We ran r2SCAN, against HSE06's band edges on a Pt substitutional on Al in monoclinic AlBaBO₄ in Cm, monoclinic and found that its defect's donor level, below the conduction-band bottom is 4.57 eV, its defect's acceptor level, above the valence-band top is 3.65 eV and its defect's deepest level, from the nearer band edge is 2.41 eV.

When an interstitial Cr atom in cubic Ga₅Sc₃O₁₂ in Ia3̄d, cubic is calculated with r2SCAN, against HSE06's band edges, the defect's donor level, below the conduction-band bottom is 0.32 eV and the defect's deepest level, from the nearer band edge is 1.57 eV.

When interstitial Fe in Cu2CdSnSeS3 in Cm is calculated with r2SCAN, against HSE06's band edges, the defect's donor level, below the conduction-band bottom is 0.04 eV and the defect's deepest level, from the nearer band edge is 0.41 eV.

When an interstitial Ni atom in β-CdP₂ in P4₃2₁2, tetragonal is calculated with r2SCAN, against HSE06's band edges, the defect's donor level, below the conduction-band bottom is 1.68 eV and the defect's deepest level, from the nearer band edge is 0.46 eV.

We ran a hydrogen-like model (on r2SCAN's band mass) on an interstitial Cu atom in rhombohedral Ag₃NSeO₃ in R3c, rhombohedral (remark: a hydrogen-like estimate) and found that its defect's donor level, below the conduction-band bottom is 0.08 eV and its defect's deepest level, from the nearer band edge is 0.08 eV.

When an interstitial S atom in orthorhombic TiHfO₄ in P2₁2₁2, orthorhombic is calculated with r2SCAN, against HSE06's band edges, the defect's donor level, below the conduction-band bottom is 1.52 eV, the defect's acceptor level, above the valence-band top is 3.20 eV and the defect's deepest level, from the nearer band edge is 2.11 eV.

We ran r2SCAN, against HSE06's band edges on an interstitial Na atom in ε-Bi₂O₃ in Pccn, orthorhombic and found that its defect's donor level, below the conduction-band bottom is 0.24 eV and its defect's deepest level, from the nearer band edge is 0.24 eV.

We ran r2SCAN, against HSE06's band edges on an Ag substitutional on Cd in tetragonal CdMgSi₂P₄ in I4̄, tetragonal and found that its defect's donor level, below the conduction-band bottom is 1.85 eV, its defect's acceptor level, above the valence-band top is 0.79 eV, its defect's deepest level, from the nearer band edge is 0.79 eV, its peak of the defect's emission is 1.20 eV and its defect's classical barrier to capture is 2.77 eV.

We ran r2SCAN, against HSE06's band edges on an Ag substitutional on Si in 2H-SiC in P6₃mc, hexagonal and found that its defect's donor level, below the conduction-band bottom is 2.97 eV, its defect's acceptor level, above the valence-band top is 1.62 eV and its defect's deepest level, from the nearer band edge is 1.55 eV.

When an interstitial Li atom in trigonal Ta₂Ca₄O₉ in P3̄c1, trigonal is calculated with r2SCAN, against HSE06's band edges, the defect's donor level, below the conduction-band bottom is 1.06 eV, the defect's acceptor level, above the valence-band top is 5.20 eV and the defect's deepest level, from the nearer band edge is 1.06 eV.

We ran r2SCAN+rVV10, against HSE06's band edges on an interstitial Cd atom in rhombohedral Ga₇Te₁₀ in R32, rhombohedral and found that its defect's donor level, below the conduction-band bottom is 0.47 eV and its defect's deepest level, from the nearer band edge is 0.47 eV.

When interstitial Li in K2NiF4-type Ca2SiO4 in I4/mmm is calculated with r2SCAN, against HSE06's band edges, the defect's donor level, below the conduction-band bottom is 0.33 eV and the defect's deepest level, from the nearer band edge is 0.33 eV.

We ran r2SCAN+rVV10, against HSE06's band edges on a P substitutional on Ge in high-temperature GeS₂ and found that its defect's donor level, below the conduction-band bottom is 1.24 eV, its defect's acceptor level, above the valence-band top is 2.57 eV and its defect's deepest level, from the nearer band edge is 1.24 eV.

When an interstitial Cu atom in trigonal Sc₂YN₃ in P3̄m1, trigonal is calculated with a hydrogen-like model (on r2SCAN's band mass) (remark: a hydrogen-like estimate), the defect's donor level, below the conduction-band bottom is 0.00 eV and the defect's deepest level, from the nearer band edge is 0.00 eV.

We ran r2SCAN, against HSE06's band edges on an Al substitutional on Ti in n = 3 Ruddlesden–Popper Ti₃Sr₄O₁₀ and found that its defect's donor level, below the conduction-band bottom is 2.88 eV, its defect's acceptor level, above the valence-band top is 0.58 eV and its defect's deepest level, from the nearer band edge is 0.58 eV.

When an interstitial Cl atom in rhombohedral BeZn₃S₄ in R3m, rhombohedral is calculated with r2SCAN, against HSE06's band edges, the defect's donor level, below the conduction-band bottom is 2.51 eV, the defect's acceptor level, above the valence-band top is 1.41 eV and the defect's deepest level, from the nearer band edge is 1.41 eV.